In2AlP2As (P3m1, #156) by HSE06 => calculated largest spacing between adjacent energy levels near the Fermi level 1.382 eV, calculated energy separation between the highest filled and lowest empty states 1.382 eV
ZrSiGe (Pm, #6) by PBEsol => bulk modulus B0 126 GPa